{"formula": "a free-standing (-201) film of 6 cation layers cut from β (C2/m) Ga2O3", "case": "indexed on a 12.2 × 3.0 × 5.8 Å cell, at -2% biaxial strain, bare", "xc": "PBEsol on r2SCAN+rVV10 geometries", "remark": "not checked against measurements", "γ_surf (mean of both faces, relative to the equally strained crystal) [J/m^2]": 1.0, "energy relative to the bulk β (C2/m) phase without strain [meV per cation]": 261.1, "energy of the equally strained crystal that it was cut from relative to the bulk β (C2/m) phase without strain [meV per cation]": 26.2, "size of the vacuum-level shift from one face to the other [eV]": 0.00}
{"formula": "unsupported 6-cation-layer HfO2 (010) slab cleaved from the monoclinic P21/c phase", "case": "biaxially strained by -1.5%, no adsorbates", "xc": "HSE06 on r2SCAN+rVV10 geometries", "remark": "not checked against measurements", "γ_surf (mean of both faces, relative to the equally strained crystal) [J/m^2]": 1.4, "energy above the unstrained bulk P21/c phase [meV per cation]": 390.5, "energy of the equally strained parent crystal relative to the unstrained bulk monoclinic (P21/c) phase [meV per cation]": 21.8, "size of the vacuum-level shift from one face to the other [eV]": 0.00}
{"formula": "unsupported 8-cation-layer ZrO2 (111) slab cleaved from the monoclinic P21/c phase", "case": "surface loading of 4 H2O for every 49 Å² of each face", "xc": "r2SCAN+rVV10", "remark": "this method missed its lab check", "γ_surf (mean of both faces, relative to the crystal and free H2O at 0 K) [J/m^2]": -0.2, "ΔE per adsorbed H2O with respect to the clean film (negative when adsorption is favored) [eV]": -1.333}
{"formula": "unsupported (100) slab of rutile GeO2 (space group P42/mnm) containing 5 cation layers", "case": "uncovered surfaces", "xc": "one-shot HSE06 on r2SCAN+rVV10 orbitals and geometries", "remark": "not checked against measurements", "γ_surf (mean of both faces) [J/m^2]": 1.0, "E − E_bulk(rutile, P42/mnm) [meV per cation]": 329.7}
{"formula": "freestanding Hf0.5Zr0.5O2 membrane with (112) faces and 8 cation layers, derived from the tetragonal P42/nmc polymorph", "case": "indexed using lattice parameters 3.6, 3.6 and 5.2 Å, alternating planes of hafnium and zirconium, uptake of 2 H2O per 37 Å² cell on each face", "xc": "one-shot HSE06 on r2SCAN+rVV10 orbitals and geometries", "remark": "the same calculation in r2SCAN+rVV10 missed its lab check; it may have no barrier to the lower form; only metastable", "γ_surf (mean of both faces, relative to the crystal and free H2O at 0 K) [J/m^2]": 0.2}
{"formula": "unsupported MgO(100) film (NaCl structure, Fm-3m, 8 cation layers)", "case": "(2×2) cell, peroxide-type oxygen coverage of 1 added O per 35 Å² on each side", "xc": "r2SCAN on r2SCAN+rVV10 geometries", "remark": "not checked against measurements", "γ_surf (mean of both faces, relative to the crystal and free O2 at 0 K) [J/m^2]": 1.5, "energy relative to the bulk rock salt (Fm-3m) phase and free O2 at 0 K [meV per cation]": 201.0, "reaction energy per O added to the bare film as a peroxide from O2 (negative if favourable) [eV]": 0.816, "size of the vacuum-level shift from one face to the other [eV]": 0.00}
{"formula": "a free-standing (10-10) film of 6 cation layers cut from wurtzite (P63mc) ZnO", "case": "2×1 cell, with 2 HF taken up on each face per 34 Å² cell", "xc": "PBEsol on r2SCAN+rVV10 geometries", "remark": "not checked against measurements", "γ_surf (mean of both faces, relative to the crystal and free HF at 0 K) [J/m^2]": -0.3, "energy above the bulk hexagonal wurtzite phase (P63mc) plus free HF at 0 K [meV per cation]": -60.5, "ΔE per adsorbed HF with respect to the clean film (negative when adsorption is favored) [eV]": -1.411}
{"formula": "ScSi(010) surface", "sg": "Cmcm", "case": "outer planes as cut: Si/Sc/Sc/Si at depths of 0.0/0.6/2.8/3.3 Å, axes: 4.0 × 9.9 × 3.7 Å", "xc": "optB88-vdW//rev-vdW-DF2", "remark": "not checked against measurements", "γ_surf [J/m^2]": 1.7}
{"formula": "CuAl(100) surface", "sg": "C2/m", "case": "outer planes as cut: AlCu/Cu/Al/Al at depths of 0.0/1.1/1.2/1.5 Å, axes: 12.1 × 4.1 × 6.9 Å", "xc": "RPBE//rev-vdW-DF2", "remark": "not checked against measurements", "γ_surf [J/m^2]": 1.6}
{"formula": "unsupported w-AlN(0001) film (P6_3mc, 3 cation layers)", "case": "2×2 lateral cell of 33 Å², positive face decorated with OH⁻ and negative face with H⁺, 3 per face per cell", "xc": "PBEsol on r2SCAN+rVV10 geometries", "remark": "not checked against measurements", "γ_surf (mean of both faces, relative to the crystal and free H2O at 0 K) [J/m^2]": -0.1, "energy above the bulk hexagonal wurtzite phase (P63mc) plus free H2O at 0 K [meV per cation]": -47.2}
{"formula": "freestanding anatase (I41/amd) TiO2 (101) slab with 4 cation layers", "case": "2×1 periodicity, 2 × (oxygen exchanged for NH) on each of the two faces per 39 Å² cell", "xc": "PBEsol on r2SCAN+rVV10 geometries", "remark": "not checked against measurements", "γ_surf (mean of both faces, relative to the crystal and free NH3 and H2O at 0 K) [J/m^2]": 1.3, "reaction energy relative to the bare film per O replaced by NH, with NH3 consumed and H2O released (negative if favorable) [eV]": 0.857}
{"formula": "Ti5Si3", "sg": "P63/mcm", "case": "(10-11) surface, outer planes as cut: TiSi/Ti/Si/Ti2 at depths of 0.0/0.3/0.4/1.0 Å", "xc": "r2SCAN+rVV10//rev-vdW-DF2", "remark": "not checked against measurements", "γ_surf (at mid-range chemical potentials) [J/m^2]": 2.6}
{"formula": "ZrSi2(130) surface", "sg": "Cmcm", "case": "outer planes as cut: Si/Si/ZrSi/Si at depths of 0.0/1.5/1.7/2.7 Å, axes: 3.7 × 14.8 × 3.7 Å", "xc": "optB88-vdW//rev-vdW-DF2", "remark": "not checked against measurements; the surface reconstructs far from this termination", "γ_surf (at mid-range chemical potentials) [J/m^2]": 1.7}
{"formula": "NbSi2(10-11) surface", "sg": "P6_422", "case": "outer planes as cut: Si/Si/Si/NbSi at depths of 0.0/0.1/0.7/1.2 Å", "xc": "RPBE//rev-vdW-DF2", "remark": "not checked against measurements", "γ_surf (at mid-range chemical potentials) [J/m^2]": 1.9}
{"formula": "NiAl(301) surface", "sg": "Pm-3m", "case": "unreconstructed, vicinal to Al-terminated (100), most stable step-edge termination (PBEsol, mid-range chemical potentials), lowest-coordinated atom 8-fold Al, deficit of 0.5 Al atoms per period relative to bulk plus terraces", "xc": "RPBE on rescaled PBEsol geometries", "remark": "not checked against measurements", "γ_surf (chemical potentials midway between the pure elements' limits) [J/m^2]": 1.8}
{"formula": "PtAl2(100) surface", "sg": "Fm-3m", "case": "outer planes as cut: Pt/Al2/Pt/Al2 at depths of 0.0/1.5/3.0/4.4 Å", "xc": "rev-vdW-DF2", "remark": "not checked against measurements", "γ_surf (at mid-range chemical potentials) [J/m^2]": 2.1, "γ_surf (Al-poor limit) [J/m^2]": 1.9, "γ_surf (Al-rich limit) [J/m^2]": 2.2}
{"formula": "Cu", "sg": "Fm-3m", "case": "(9 9 -1) surface, unreconstructed, vicinal to (110)", "xc": "r2SCAN+rVV10 on rescaled PBEsol geometries", "remark": "not checked against measurements", "γ_surf [J/m^2]": 2.1}
{"formula": "RhAl", "sg": "Pm-3m", "case": "(210) surface, outer planes as cut: Al/Rh/Al/Rh at depths of 0.0/0.7/1.3/2.0 Å", "xc": "r2SCAN+rVV10//rev-vdW-DF2", "remark": "not checked against measurements", "γ_surf (at mid-range chemical potentials) [J/m^2]": 2.4}
{"formula": "Ru(10-15) surface", "sg": "P6_3/mmc", "case": "outer planes as cut: Ru/Ru/Ru/Ru at depths of 0.0/0.7/0.8/1.5 Å", "xc": "r2SCAN+rVV10//rev-vdW-DF2", "remark": "not checked against measurements", "γ_surf [J/m^2]": 3.6}
{"formula": "WAl5(10-11) surface", "sg": "P6_322", "case": "outer planes as cut: Al/W/Al/W at depths of 0.0/0.3/0.6/0.9 Å", "xc": "optB88-vdW//rev-vdW-DF2", "remark": "not checked against measurements", "γ_surf (at mid-range chemical potentials) [J/m^2]": 2.4}
{"formula": "free-standing (0001) film of 10 cation layers cut from layered hexagonal (P63/mmc) GaN", "case": "indices defined for lattice constants 3.3, 3.3, 4.7 Å, nothing adsorbed", "xc": "PBEsol on r2SCAN+rVV10 geometries", "remark": "not checked against measurements", "γ_surf (mean of both faces) [J/m^2]": 0.4, "formation energy E_f with respect to bulk wurtzite (P63mc) [meV per cation]": 518.1, "energy of the crystal that it was cut from relative to the bulk wurtzite (P63mc) phase [meV per cation]": 470.8, "size of the vacuum-level shift from one face to the other [eV]": 0.00}
{"formula": "CuAl2(001) surface", "sg": "I4/mcm", "case": "outer planes as cut: Cu2/Al4/Cu2/Al4 at depths of 0.0/1.2/2.4/3.7 Å, axes: 6.0 × 6.0 × 4.9 Å", "xc": "optB88-vdW//rev-vdW-DF2", "remark": "not checked against measurements", "γ_surf (at mid-range chemical potentials) [J/m^2]": 1.8}
{"formula": "TiSi2(113) surface", "sg": "Fddd", "case": "outer planes as cut: Ti/Si/Si/Si at depths of 0.0/0.2/0.8/1.0 Å, axes: 4.8 × 8.3 × 8.5 Å", "xc": "rev-vdW-DF2", "remark": "not checked against measurements", "γ_surf [J/m^2]": 2.5}
{"formula": "Ni2Si(101) surface", "sg": "Pnma", "case": "outer planes as cut: Ni/Ni/Ni/Si at depths of 0.0/0.3/0.4/0.7 Å, axes: 5.0 × 3.7 × 7.0 Å", "xc": "optB88-vdW//rev-vdW-DF2", "remark": "not checked against measurements", "γ_surf (at mid-range chemical potentials) [J/m^2]": 2.5}